Calculated properties

PdSiSe3 (C2/m), interstitial Bi
functional: the study of a defect (r2SCAN+rVV10, against HSE06's band edges, with one trapped carrier's self-interaction removed)
E$_{form}$ (mid-gap Fermi level, growth conditions favoring the defect): 1.64 eV
energy to form the interstitial from its elemental reservoir at a mid-gap Fermi level: 0.90 eV

Fe$_{3}$Al$_{2}$Si$_{3}$ (P$\bar{1}$), $\mathrm{Pt_{i}}$ defect
functional: the study of a defect (r2SCAN, against HSE06's band edges)
E$_{form}$ (mid-gap Fermi level, growth conditions favoring the defect): 4.12 eV
energy to form the interstitial from its elemental reservoir at a mid-gap Fermi level: 1.75 eV

Be$_{2}$Sn$_{2}$AsP$_{3}$ (C2), $\mathrm{Cu_{Be}}$ defect
functional: the study of a defect (r2SCAN, against HSE06's band edges)
E$_{form}$ (mid-gap Fermi level, growth conditions favoring the defect): 0.43 eV
formation energy of the defect on its preferred site (Fermi level at midgap, most favourable chemical potentials): 0.43 eV

Bi$_{2}$MgTe$_{4}$ (R$\bar{3}$m), $\mathrm{Pb_{Bi}}$ defect
functional: the study of a defect (r2SCAN+rVV10, against HSE06's band edges)
E$_{form}$ (mid-gap Fermi level, growth conditions favoring the defect): -0.03 eV

10H-SiC (P3m1), interstitial P
functional: the study of a defect (r2SCAN, against HSE06's band edges, with one trapped carrier's self-interaction removed)
E$_{form}$ (mid-gap Fermi level, growth conditions favoring the defect): 8.42 eV
energy to form the interstitial from its elemental reservoir at a mid-gap Fermi level: 8.42 eV

LuTa3O9 (P21/m), interstitial Au
functional: the study of a defect (r2SCAN, against HSE06's band edges)
E$_{form}$ (mid-gap Fermi level, growth conditions favoring the defect): 2.86 eV
E$_{f}$(Au_i) at E$_{F}$ = E$_{VBM}$ + E$_{g}$/2 with μ_Au at its elemental value: 2.86 eV

KNaO (P4/nmm), N on O's site
functional: the study of a defect (r2SCAN+rVV10, against HSE06's band edges)
E$_{form}$ (mid-gap Fermi level, growth conditions favoring the defect): 2.52 eV

B-Nb2O5 (C2/c), interstitial Se
functional: the study of a defect (r2SCAN, against HSE06's band edges)
E$_{form}$ (mid-gap Fermi level, growth conditions favoring the defect): 1.07 eV
energy to form the interstitial from its elemental reservoir at a mid-gap Fermi level: 1.07 eV

Te-I, $\mathrm{Cl_{i}}$ defect
functional: the study of a defect (r2SCAN+rVV10, against HSE06's band edges)
E$_{form}$ (mid-gap Fermi level, growth conditions favoring the defect): 1.89 eV
energy to form the interstitial from its elemental reservoir at a mid-gap Fermi level: 0.69 eV

PbS (Cmcm), interstitial C
functional: the study of a defect (r2SCAN+rVV10, against HSE06's band edges)
E$_{form}$ (mid-gap Fermi level, growth conditions favoring the defect): 3.69 eV
energy to form the interstitial from its elemental reservoir at a mid-gap Fermi level: 3.69 eV

Zn$_{4}$SeS$_{3}$ (R3m), $\mathrm{Cl_{i}}$ defect
functional: the study of a defect (r2SCAN, against HSE06's band edges)
E$_{form}$ (mid-gap Fermi level, growth conditions favoring the defect): 3.41 eV
energy to form the interstitial from its elemental reservoir at a mid-gap Fermi level: 2.19 eV

LiNbO3-type ZnSnO$_{3}$ (R3c), $\mathrm{Be_{i}}$ defect
functional: the study of a defect (r2SCAN, against HSE06's band edges)
E$_{form}$ (mid-gap Fermi level, growth conditions favoring the defect): -0.38 eV
energy to form the interstitial from its elemental reservoir at a mid-gap Fermi level: -3.53 eV

Ca$_{2}$Bi$_{10}$O$_{17}$ (P1), $\mathrm{Li_{i}}$ defect
functional: the study of a defect (r2SCAN+rVV10, against HSE06's band edges)
E$_{form}$ (mid-gap Fermi level, growth conditions favoring the defect): 0.05 eV
energy to form the interstitial from its elemental reservoir at a mid-gap Fermi level: -2.01 eV

Te$_{3}$SeO$_{8}$ (P$\bar{1}$), $\mathrm{Sb_{Te}}$ defect
functional: the study of a defect (r2SCAN+rVV10, against HSE06's band edges)
E$_{form}$ (mid-gap Fermi level, growth conditions favoring the defect): 0.52 eV

Zn$_{2}$SnSiP$_{4}$ (I$\bar{4}$), $\mathrm{Sn_{Si}}$ defect
functional: the study of a defect (r2SCAN, against HSE06's band edges)
E$_{form}$ (mid-gap Fermi level, growth conditions favoring the defect): 0.15 eV
formation energy of the defect on its preferred site (Fermi level at midgap, most favourable chemical potentials): 0.15 eV

Sr$_{3}$MoO$_{6}$ (R$\bar{3}$), $\mathrm{Co_{i}}$ defect
functional: the study of a defect (r2SCAN, against HSE06's band edges)
E$_{form}$ (mid-gap Fermi level, growth conditions favoring the defect): -0.13 eV
energy to form the interstitial from its elemental reservoir at a mid-gap Fermi level: -0.13 eV

Ga$_{4}$SnO$_{8}$ (C2/m), $\mathrm{Fe_{i}}$ defect
functional: the study of a defect (r2SCAN, against HSE06's band edges)
E$_{form}$ (mid-gap Fermi level, growth conditions favoring the defect): -0.72 eV
energy to form the interstitial from its elemental reservoir at a mid-gap Fermi level: -0.81 eV

smithsonite (ZnCO3) (R-3c), interstitial H
functional: the study of a defect (r2SCAN+rVV10, against HSE06's band edges)
E$_{form}$ (mid-gap Fermi level, growth conditions favoring the defect): 1.81 eV

ScSe2 (C2/m), interstitial Mg
functional: the study of a defect (r2SCAN, against HSE06's band edges)
E$_{form}$ (mid-gap Fermi level, growth conditions favoring the defect): 1.03 eV
energy to form the interstitial from its elemental reservoir at a mid-gap Fermi level: -1.96 eV

CuCd$_{2}$GaSe$_{4}$ (I$\bar{4}$2m), $\mathrm{Cl_{i}}$ defect
functional: the study of a defect (r2SCAN+rVV10, against HSE06's band edges)
E$_{form}$ (mid-gap Fermi level, growth conditions favoring the defect): 2.04 eV
energy to form the interstitial from its elemental reservoir at a mid-gap Fermi level: 0.58 eV

clinoenstatite (MgSiO$_{3}$) (P2$_{1}$/c), $\mathrm{Ni_{i}}$ defect
functional: the study of a defect (r2SCAN, against HSE06's band edges)
E$_{form}$ (mid-gap Fermi level, growth conditions favoring the defect): 3.20 eV
energy to form the interstitial from its elemental reservoir at a mid-gap Fermi level: 3.20 eV

MgTa2N3 (P63/mcm), interstitial Ni
functional: the study of a defect (r2SCAN, against HSE06's band edges)
E$_{form}$ (mid-gap Fermi level, growth conditions favoring the defect): 7.02 eV
energy to form the interstitial from its elemental reservoir at a mid-gap Fermi level: 7.02 eV

YAl$_{7}$N$_{8}$ (Cm), $\mathrm{Ca_{Al}}$ defect
functional: the study of a defect (r2SCAN, against HSE06's band edges, with one trapped carrier's self-interaction removed)
E$_{form}$ (mid-gap Fermi level, growth conditions favoring the defect): 1.07 eV

Ag$_{2}$CdSnTe$_{3}$S (Cm), $\mathrm{H_{i}}$ defect
functional: the study of a defect (r2SCAN+rVV10, against HSE06's band edges)
E$_{form}$ (mid-gap Fermi level, growth conditions favoring the defect): 1.30 eV

Ag2Al2Se3S (C2), Pd on Al's site
functional: the study of a defect (r2SCAN, against HSE06's band edges)
E$_{form}$ (mid-gap Fermi level, growth conditions favoring the defect): 1.77 eV
formation energy of the defect on its preferred site (Fermi level at midgap, most favourable chemical potentials): 1.77 eV

Al2GeTe (I-42d), Zn on Al's site
functional: the study of a defect (r2SCAN+rVV10, against HSE06's band edges)
E$_{form}$ (mid-gap Fermi level, growth conditions favoring the defect): 0.46 eV

Sc2Mo3O12 (Pbcn), interstitial Cl
functional: the study of a defect (r2SCAN, against HSE06's band edges)
E$_{form}$ (mid-gap Fermi level, growth conditions favoring the defect): 1.93 eV
E$_{f}$(Cl_i) at E$_{F}$ = E$_{VBM}$ + E$_{g}$/2 with μ_Cl at its elemental value: 0.73 eV

HgCdO$_{2}$ (C2/m), vanadium-on-Cd substitution
functional: the study of a defect (r2SCAN, against HSE06's band edges)
E$_{form}$ (mid-gap Fermi level, growth conditions favoring the defect): 1.24 eV

Bi$_{14}$O$_{20}$(SO$_{4}$) (Cm), $\mathrm{Cr_{Bi}}$ defect
functional: the study of a defect (r2SCAN, against HSE06's band edges)
E$_{form}$ (mid-gap Fermi level, growth conditions favoring the defect): 1.04 eV

forsterite (Mg$_{2}$SiO$_{4}$), $\mathrm{Si_{Mg}}$ defect
functional: the study of a defect (r2SCAN, against HSE06's band edges)
E$_{form}$ (mid-gap Fermi level, growth conditions favoring the defect): 1.46 eV

TbAs3Te6 (P21/m), interstitial H
functional: the study of a defect (r2SCAN+rVV10, against HSE06's band edges)
E$_{form}$ (mid-gap Fermi level, growth conditions favoring the defect): 1.24 eV
formation energy of interstitial H⁺ with the Fermi level at the valence band maximum: 1.23 eV

SrCaMgP2 (Cmc21), interstitial Ag
functional: the study of a defect (r2SCAN+rVV10, against HSE06's band edges)
E$_{form}$ (mid-gap Fermi level, growth conditions favoring the defect): 0.55 eV
energy to form the interstitial from its elemental reservoir at a mid-gap Fermi level: 0.55 eV